DFT results

According to r²SCAN+rVV10, RuCp2 adsorbed on fluorinated α-Al2O3(0001), with 15.3 bridging F per nm² (molecularly adsorbed at 0.73 per nm²) has a closest nonbonded contact between adsorbate H and surface F of 2.55 Å. At the transition-state theory on r²SCAN+rVV10 level, the reaction [C4H9O3P]H* + Hf(NMe2)4 → [C4H9O3P]Hf(NMe2)3* + HNMe2 (Hf(NMe2)4 = tetrakis(dimethylamido)hafnium) at a full inhibitor layer of butylphosphonic acid (bound by BuPO3H2 + OH* → PC4H10O3* + H2O; 3.4 per nm²), less one molecule per cell, on amorphous SiO2 with 4.1 OH per nm² (1.45 nm² cell, gas at 10 Pa) (remark: not checked against measurements; a chelated product may be lower; an upper limit; one patch of a glass that a learned potential made; the slab has a lower form; with estimated vibrations) shows an Arrhenius activation energy for desorption of the gaseous product at 250 °C of 0.91 eV, a log10 of the pre-exponential of the product desorption step in s⁻¹ at 250 °C of 16.8 and a lg(k_des/s⁻¹) for gaseous product desorption, T = 250 °C of 8.0.